Simulation summary

| formula | space group | case | theory | result |
|---|---|---|---|---|
| (11-21)-oriented Fe3MnNb2 surface | P63/mmc | - | DFT (r2SCAN) | γ_surf 2.7 J m-2 |
| Zr2Mn2Y2CaNaO12 | Cc | - | DFT (r2SCAN) | volume per atom 12 A^3/atom |
| ReMo2Ba4O12 | R-3m | - | r2SCAN+U | theoretical density 7.05 g/cm3; E_hull (compound itself excluded from the hull) 31 meV per atom |
| Fe12SrO19 | P63/mmc | - | r2SCAN with spin-orbit coupling in second variation | orbital magnetic moment of the most magnetic atom (r2SCAN) 0.013 μB |
| SnMoBa2As4 | Pnma | - | DFT (r2SCAN) | theoretical density 5.07 g/cm3; E_hull (compound itself excluded from the hull) 111 meV per atom; E_coh 3.78 eV atom⁻¹ |
| ordered GaAs0.75P0.25 | I-42m | - | DFT (r2SCAN) | elastic shear modulus 50 GPa; Young's modulus 123 GPa |
| Zr2B2N | R-3m | - | DFT (r2SCAN) | formation energy from the elements -1.4 eV atom⁻¹ |
| FePTe | P21/c | - | derived from r2SCAN and from the RPA on formation and cohesion (on r2SCAN's orbitals) | shift in formation energy E_f on going from DFT to RPA -0.12 eV atom⁻¹ |
| Rb10MoAs14O2S2I2 | P1 | start: HSE06 | GW (G₀W₀@HSE06) | calculated band gap Eg 2.2 eV |
| SrKAs | P4/nmm | - | DFT (r2SCAN) | magnetization M 0.0 Bohr magnetons per atom |
| SrZnSn5 | P3m1 | - | DFT (r2SCAN) | theoretical density 5.49 g/cm3; E_hull (compound itself excluded from the hull) 12 meV per atom; E_coh 3.06 eV atom⁻¹; electronic density of states at the Fermi level N(EF) 0.07 per eV per atom |
| Pd2Au2MoTe5 | C2/m | - | r2SCAN+rVV10 | maximum magnetic moment on an individual atom 1.42 μB; μ_0M_s 0.00 T; magnitude of the spin polarization at the Fermi level 0.00 %; energetic preference for ferromagnetism over the lowest-lying alternative ordering -29 meV per magnetic atom |
| Mo3GaC2 | P63/mmc | no spin | DFT (r2SCAN) | theoretical density 8.69 g/cm3; E_coh 5.88 eV atom⁻¹; electronic density of states at the Fermi level N(EF) 0.415 per eV per atom |
| Au2Mn3Ca | P6/mmm | - | DFT (r2SCAN) | theoretical density 8.47 g/cm3; E_hull (compound itself excluded from the hull) 122 meV per atom; E_coh 3.44 eV atom⁻¹; electronic density of states at the Fermi level N(EF) 0.51 per eV per atom |
| (112)-oriented Li5SbSe surface | I41md | - | DFT (r2SCAN) | γ_surf 0.4 J m-2 |
| GaMn2TiC2 | P63/mmc | - | DFT (PBEsol) | calculated band gap Eg 0.0 eV |
| Nb2RuO7 | C2/c | - | r2SCAN+rVV10 | maximum magnetic moment on an individual atom 1.01 μB; μ_0M_s 0.00 T; energetic preference for ferromagnetism over the lowest-lying alternative ordering -156 meV per magnetic atom |
| Cu4GeO4 | C2/m | - | DFT (r2SCAN) | E_hull (compound itself excluded from the hull) 40 meV per atom; E_coh 4.33 eV atom⁻¹ |
| LaYIrO5 | P21 | - | r2SCAN+rVV10 | theoretical density 8.46 g/cm3; E_hull (compound itself excluded from the hull) 60 meV per atom; E_coh 6.53 eV atom⁻¹; electronic density of states at the Fermi level N(EF) 0.24 per eV per atom |
| AuCd2LiS4 | Cmmm | - | AFQMC on cohesion (with the RPA's size correction) | atomisation energy per atom calculated with AFQMC 3.01 eV atom⁻¹; fraction of the cohesive energy due to electron correlation 51 % |
| VSi6C6HS2 | P3m1 | double counting: fixed, bands: r2scan, kelvin: 600 | r2SCAN+DMFT at 600 K with a fixed double counting, paramagnetic | gap in the paramagnetic DMFT spectral function 0.0 eV; correlation-induced mass enhancement calculated with DMFT 1.26; Sommerfeld coefficient γ per formula unit from DMFT 7.3 mJ/(mol K²); largest dynamically screened local magnetic moment along a single axis in the paramagnetic phase (DMFT) 0.30 μB; maximum DMFT instantaneous local moment √⟨m_z²⟩ 1.79 μB |
| Ti3LaO6 | P212121 | - | r2SCAN+U | volume per atom 12 A^3/atom |
| BaSrBr4 | P21/m | - | hybrid DFT (HSE06) | calculated min. direct gap 5.57 eV |
| BiP2O6F | P-1 | - | r2SCAN+rVV10 | magnetization M 0.0 Bohr magnetons per atom |